Calculated properties

| crystal | space group | system | functional | remark | result |
|---|---|---|---|---|---|
| neutral Si–N hydrolysis of Si(OH)3-NHSiH3 (Si3N4 cluster model) in water | - | in neat water with 3 additional explicit waters, associative route | ωB97M-V/C-PCM//B3LYP-D4 | this method missed its lab check | G(reactant complex) − G(separated reactants) at 25 °C 14.0 kJ/mol; first transition-state Gibbs energy referenced to infinitely separated reactants (silicon–oxygen bond formation and 2 hydrogen transfers, 25 °C) 88.2 kJ/mol; Gibbs free energy change for forming the intermediate adduct from the separated reactants at 25 °C 30.4 kJ/mol; Gibbs free energy of the product complex relative to the separated reactants at 25 °C -18.3 kJ/mol |
| reduced-density amorphous InGaZnO4 (ρ = 5.53 g cm⁻³) | - | Ga atom (neighbours O at 1.85, 1.86, 1.93, 2.01 and 2.18 Å; nearest metal Zn at 2.77 Å; 3.26 Å from the defect) at interstitial H (charge 0; as H on metal; nearest metals Zn at 1.8 Å, Zn at 1.8 Å, Zn at 2.8 Å, Ga at 3.1 Å and Ga at 3.1 Å) | r²SCAN | a learned potential made the glass; the structure isn't a minimum in HSE06; this method's Ga and In couplings were 30 to 70% too small in two measured radicals; the isotropic part lacks core polarization; this form is never the stable one in HSE06 | Fermi contact term of the ⁶⁹Ga nucleus -35.5 MHz; ⁶⁹Ga hyperfine tensor principal component with the smallest absolute value -33.8 MHz; principal value of A(⁶⁹Ga) with the second-largest magnitude -36.0 MHz; ⁶⁹Ga hyperfine coupling Azz (largest-magnitude principal value) -36.9 MHz |
| reaction Ru(cymene)* → Ru(cyclo[C(CH(CH3)2)CHCHC(CH2)CHCH])* + H* on Ru(0001) | - | cymene: p-cymene | RPBE//rev-vdW-DF2 | this method puts whole depositions too far uphill | reaction energy E_rxn, non-interacting separate adsorbates 0.61 eV |
| OH-terminated amorphous SiO2 (4.1 OH nm⁻²) | - | reaction [C4H10O3P]* + Ru(chd)(CO)3 → [C4H10O3P]Ru(chd)(CO)2* + CO (Ru(chd)(CO)3 = tricarbonyl(1,3-cyclohexadiene)ruthenium) at a full inhibitor layer of butylphosphonic acid (bound by BuPO3H2 + OH* → PC4H10O3* + H2O; 3.4 per nm²), slab cell with a surface area of 1.45 nm² | optB88-vdW//r2SCAN+rVV10 | not checked against measurements; one patch of a glass that a learned potential made; the slab has a lower form | reaction energy from the separated reactants to the adsorbed products 0.41 eV; reaction energy to the fully separated products, referenced to the separated reactants 0.69 eV |
| dissociation of an isolated BF2(OH2) molecule into BF(OH2) and F⁻ upon capture of a free electron | - | - | r2SCAN-D4//ωB97X-D3(BJ) | not checked against measurements; a ligand is only loosely held, with no true bond | 0 K thermochemical threshold energy 2.17 eV |
| a-InGaZnO (In:Ga:Zn = 2:1:2) | - | O atom (bonded to 2 In and 2 Zn; 3.35 Å from the defect) at interstitial H (charge +1; as a hydroxyl; nearest metals Ga at 2.3 Å, Zn at 2.4 Å, Ga at 2.5 Å, Ga at 2.9 Å and In at 3.3 Å) | LAK on r2SCAN geometries | such values missed their lab check; a learned potential made the glass; includes a lasting rearrangement of the glass | ¹⁷O quadrupolar coupling constant C_Q -2.27 MHz |
| BaTiO3 crystallizing in the ilmenite structure type | - | fully relaxed | PBEsol | not checked against measurements; the ilmenite-type cell's phonons weren't tested | energy difference ΔE relative to the perovskite structure 679.5 meV per formula unit |
| reaction of NH3 with Al(OH)2(H2O)–OAl(OH)2(H2O) (model compound for Al2O3) that cleaves the Al–O linkage in aqueous solution | - | plus 3 explicit H2O, etchant conc. 1 M, route beginning with attachment of the incoming group to the metal | LC-ωPBE-D3(BJ)/SMD//B3LYP-D4 | this method missed its lab check; includes the metal's uptake of water; the metal may hold too few waters; forms with a further bridge, which can be much lower, were left out | G(reactant complex) − G(separated reactants) at 25 °C -25.4 kJ/mol; first transition-state free energy referenced to the reactants at infinite separation (aluminum–nitrogen bond formation, 25 °C) 16.0 kJ/mol; Gibbs free energy change from the separated reactants to the bond-intact intermediate bearing a new non-water ligand on the metal center at 25 °C -15.3 kJ/mol; Gibbs energy at 25 °C of the second transition state, where the aluminum–oxygen bond breaks, referenced to infinitely separated reactants 26.2 kJ/mol; Gibbs free energy of the product complex relative to the separated reactants at 25 °C 11.9 kJ/mol |
| scandium-doped ZrO2 in the polar Pca2_1 phase, Sc on 6.25% of cation sites with compensating V_O on 1.56% of O sites | - | on a (111) polar-phase template at 0% epitaxial strain, in its own energetically favored orientation, one Zr30Sc2O63 quasirandom configuration | LDA | not checked against measurements | smallest pseudocubic lattice constant 5.017 angstrom; bpc (apc ≤ bpc ≤ cpc) 5.043 angstrom; longest pseudocubic lattice parameter 5.199 angstrom |
| Sc adsorbed on free-standing single-layer h-BN | - | - | dielectric-dependent range-separated hybrid r2SCAN | the conduction band edge is a weakly bound state; such values missed their lab check | transition level ε(+/2+) measured down from the CBM 7.36 eV; transition level ε(0/+) measured down from the CBM 3.71 eV |
| monoclinic HfO2 | P21/c | interstitial Ru, net spin 1 μB at charge +3 and 2 μB at charge +2 | HSE06 | a lower electronic state was found; the spin is unsure; such values missed their lab check | Franck–Condon relaxation energy in charge state +3 after a vertical transition from charge state +2 1.42 eV; mean number of phonons emitted (Huang–Rhys factor) on relaxing in charge state +3 from the charge +2 geometry 40; effective phonon energy ħΩ in charge state +3, along the +3/+2 configuration coordinate 31 meV; Franck–Condon relaxation energy in charge state +2 after a vertical transition from charge state +3 2.22 eV; mean number of phonons emitted (Huang–Rhys factor) on relaxing in charge state +2 from the charge +3 geometry 55; effective phonon energy ħΩ in charge state +2, along the +3/+2 configuration coordinate 37 meV |
| clean NiAl(110) | - | surface Ni atom (bonded to 6 Al and 4 Ni, and to Cl of the adsorbate; 0.1 Å below the adsorbate-free surface's top heavy atom) beside reacted SiH3Cl (split into SiH3 (on Ni) and Cl (on Al and Ni)), surface concentration Γ = 1.08 nm⁻² | RPBE ΔSCF on r2SCAN+rVV10 geometries | its lab check passed, but had no case like this; other products may be lower | Ni 2p3/2 core-level binding energy relative to EF (calibrated against one experimental peak) 852.41 eV; XPS chemical shift of Ni 2p3/2 from the substrate component -0.46 eV |
| hydroxylated (0001) surface of α-Al2O3 with a bridging OH density of 15.3 nm⁻² | - | C atom (in C3H8HfN; bonded to 2 H, N and C) of the adsorbed product of the step O-H* + (O)2Hf(NEtMe)2* → (O)3Hf(NEtMe)* + HNEtMe (earlier: Hf(NEtMe)4 binds at O-H and loses NEtMe as HNEtMe, then the grafted group loses NEtMe as HNEtMe to another O-H), surface concentration Γ = 0.73 nm⁻² | r2SCAN+rVV10 | the product may have lower forms | C–H bond length 1.10 angstrom; C–N bond length 1.45 angstrom; interatomic distance between bonded C atoms 1.52 angstrom; height along the surface normal, measured from the adsorbate-free slab's topmost heavy atom 3.9 angstrom |
| antipolar orthorhombic (Pbca) Hf0.5Zr0.5O2 with C on 6.25% of the cation sites | - | stress-free, one quasi-random Hf15Zr15C2O64 cell | LDA | not checked against measurements | smallest pseudocubic lattice constant 4.982 angstrom; bpc (apc ≤ bpc ≤ cpc) 5.025 angstrom; longest pseudocubic lattice parameter 5.180 angstrom |
| 4H-carborundum | P6_3mc, no. 186 | O_C-Si_C associate, 4H polytype, charge 0, C1 symmetry, atom: the defect's O, with 2 Si as neighbours | r²SCAN | - | on-site IFC along the stiffest principal axis (rest of the lattice fixed) 40.0 eV/Å²; intermediate principal value of the onsite force-constant tensor Φii (all other atoms clamped) 10.4 eV/Å²; minimum principal value of the onsite force-constant tensor Φii (all other atoms clamped) 6.40 eV/Å² |
| isolated neutral P–Sn atom pair | - | zero of energy at infinitely separated atoms, lowest electronic state obtained | scalar-relativistic PBE0 | not checked against measurements | interaction energy ΔE_int at 0.25 Å 7999.2 eV; interaction energy ΔE_int at 0.3 Å 5335.6 eV; interaction energy ΔE_int at 0.35 Å 3693.5 eV; interaction energy ΔE_int at 0.4 Å 2595.0 eV; interaction energy ΔE_int at 0.45 Å 1872.7 eV; interaction energy ΔE_int at 0.5 Å 1386.9 eV |
| clean copper (111) surface | - | reaction RuO4 → RuO3* + O* at a full inhibitor layer of butanoic acid (bound by nPrCOOH → C4H7O2* + ½ H2; 6.1 per nm²), less one molecule per cell,, A = 1.48 nm², P = 10 Pa | transition-state theory on optB88-vdW//r2SCAN+rVV10 | not checked against measurements; from a constrained structure, not a true saddle; the adsorbed precursor is ionized, so this holds only at about one per cell; the inhibitors move aside, over an unknown barrier; the rate leaves out the wait in a deeper state, so may be far too fast; the top may be a constrained point on the way into the layer; with estimated vibrations | Arrhenius Ea of the reaction from the adsorbed state at 250 °C 0.29 eV; common logarithm of the forward reaction rate coefficient (per second, from the adsorbed state) at 250 °C 9.2 |
| zinc-blende InP | F-43m | V on In's site, neutral, 2 unpaired electrons | PBEsol (partly with r2SCAN force constants) + T-matrix and Boltzmann transport | the same calculation in r2SCAN missed its lab check; leaves out scattering by the defect's spin or reorientation | critical defect concentration for a 10% drop in κL at 300 K 8.1e+18 cm^-3; critical defect concentration for a 50% drop in κL at 300 K 1.2e+20 cm^-3 |
| gas-phase dissociation TiCpMe3⁻ → TiCpMe2 + CH3⁻ | - | - | ωB97M-V//ωB97X-D3(BJ) | not checked against measurements | energy of dissociation at 0 K 3.02 eV |
| hafnium zirconate | Pc, no. 7 | point defect Ti_Hf, polar orthorhombic phase, Hf and Zr in alternate (001) planes, charge +1, spin 1/2, about C1 symmetry, nucleus: Hf with 7 O at 2.09 to 2.24 Å, 2.13 Å from the atom with the most spin | DD-PBE0 on HSE06 geometries | hardly checked against measurements for such a metal; a lower, rearranged state exists; the isotropic part lacks core polarization | ¹⁷⁷Hf isotropic hyperfine parameter a_iso -16.2 MHz; axial part (A∥ − A_iso)/2 of the ¹⁷⁷Hf hyperfine tensor -0.46 MHz |
| monoclinic ZrO2 | P21/c | As on Zr's site, charge 0, spin 1/2, about C1 symmetry, nucleus: O with 1 As at 1.81 Å and 2 Zr at 2.16 to 2.21 Å, 1.81 Å from the atom with the most spin | DD-PBE0 on HSE06 geometries | this charge is never the stable one | isotropic part of the ¹⁷O hyperfine tensor -43.3 MHz; electron–nuclear dipolar coupling constant T for ¹⁷O (A∥ = A_iso + 2T) -22.1 MHz; ¹⁷O quadrupole coupling constant -6.40 MHz; spin-up minus spin-down electron count in the atom's Voronoi cell 0.126 electrons |
| Zn replacing Hf near the interface of an amorphous HfO2 layer on amorphous In3GaZn2O8 | - | 6-coordinated site (all O) in amorphous HfO2, 5.8 Å away from interface 2 | HSE06 | one site in one model; this method missed its lab check; includes rebonding | configuration coordinate displacement ΔQ for the 0/-2 transition 10.7 amu^½ Å |
| gas-phase reaction FeCpH(CO)2 → FeH(CO)2 + Cp | - | - | a collision-limit estimate on PBE0-D3(BJ) | not checked against measurements; a ground state's spin is unsure | upper limit of log10 k∞ (k∞ in s⁻¹) at 200 °C -19.9; upper limit of log10 k∞ (k∞ in s⁻¹) at 300 °C -12.4; upper limit of log10 k∞ (k∞ in s⁻¹) at 400 °C -7.1 |
| a-In-Zn-O (cation ratio In:Zn = 1:1) | - | O atom (neighbours Zn at 2.00 Å (which has 4 O), Zn at 2.03 Å (4 O), Zn at 2.07 Å (4 O), In at 2.21 Å (6 O); 3.42 Å from the defect) at an O vacancy holding one H (charge +1; as H on metal; the missing O was bonded to 1 In and 3 Zn; nearest metals Zn at 1.9 Å, In at 1.9 Å, Zn at 2.1 Å, Zn at 2.6 Å and Zn at 3.3 Å) | LAK on r2SCAN geometries | such values missed their lab check; a learned potential made the glass | ¹⁷O quadrupolar coupling constant C_Q 2.69 MHz; electric field gradient asymmetry parameter 0.67 |
| OH-terminated amorphous TiO2 (4.1 OH nm⁻²) | - | tetrakis(dimethylamido)hafnium adsorbed on a full inhibitor layer of acetic acid (bound by AcOH + OH* → C2H3O2* + H2O; 4.1 per nm²), A = 1.46 nm², P = 10 Pa | transition-state theory on rev-vdW-DF2//r2SCAN+rVV10 | not checked against measurements; one patch of a glass that a learned potential made; with estimated vibrations | log10 of the equilibrium fractional coverage of the molecular (non-dissociated) precursor state at 250 °C, ignoring its reactions -11.3 |
| gallium(III) antimonide | - | point defect W_i | r2SCAN+rVV10 with HSE06 band edges | an unsure finite-size correction; a lower state may be missing; spin-orbit coupling matters here, and is left out; less sure for a partly filled d or f shell | transition level ε(0/+) measured from the VBM 0.51 eV; transition level ε(0/+) measured down from the CBM 0.37 eV |
| (2×2) phase of fcc-site O on Ir(111) at 1/4 ML coverage | - | C atom (in C6H14NSi; bonded to 3 H and C; one of 4 alike) of reacted SiH3(NiPr2) (split into C6H14NSi (on Ir and O), 2 × H (on Ir) and OH (with O from the slab, with no bond to the surface)), surface concentration Γ = 0.98 nm⁻² | r2SCAN+rVV10 | other products may be lower | C–H bond length 1.09 angstrom; interatomic distance between bonded C atoms 1.53 angstrom; height along the surface normal, measured from the adsorbate-free slab's topmost heavy atom 2.3 angstrom |
| reaction 3/2 RhSi(s) + SiH2I2(g) → 1/2 Rh3Si4(s) + 1/2 SiI4(g) + H2(g) | - | - | r2SCAN+rVV10//rev-vdW-DF2 | not checked against measurements | reaction energy (electronic) -0.10 eV; Gibbs free energy of reaction at 200 °C and 1 bar partial pressure of each gas -0.28 eV; Gibbs free energy of reaction at 300 °C and 1 bar partial pressure of each gas -0.31 eV; Gibbs free energy of reaction at 400 °C and 1 bar partial pressure of each gas -0.34 eV |
| amorphous Si3N4 with 4.3 NH2 and 4.3 NH per nm² | - | surface N atom (bonded to H and Si, and to O of the adsorbate; 0.6 Å below the adsorbate-free surface's top heavy atom) beside adsorbed atomic O, coverage 0.86 per nm² | r2SCAN ΔSCF on r2SCAN+rVV10 geometries | its lab check passed, but had no case like this; one small patch, and a learned potential made the glass; the surface is metastable, as it has a lower form; a bond of the surface opens | initial-state component of the N 1s binding energy shift with respect to the substrate line 1.65 eV |
| aqueous half-reaction [MoOF5]²⁻ + H⁺ + e⁻ ⇌ [MoF5(OH)]²⁻ | - | - | ωB97M-V/SMD//B3LYP-D4 with 12 explicit outer waters | the method's mean absolute error on like measurements is 0.19 V | standard reduction potential vs. SHE -0.16 V |
| Sc-Al compound ScAl | Pm-3m, no. 221 | random distribution of Al on the Sc sublattice, concentration 12% on the scandium sublattice, 6.1 per 100 sites overall | LDA on PBEsol geometries | many defects may have changed form on relaxing; a cell changed shape, which a film might not allow | Fermi-level DOS per atom 0.55 states/(eV atom) |
| gas-phase reaction vtms → Si(CH2)(CH3)2 + C2H4 | - | vtms: vinyltrimethylsilane, SiC5H12 | ωB97M(2)//PBE0-D3(BJ) | the same calculation in ωB97M-V missed its lab check on main-group barriers | activation enthalpy ΔH‡ at 298 K, one step 361.3 kJ/mol |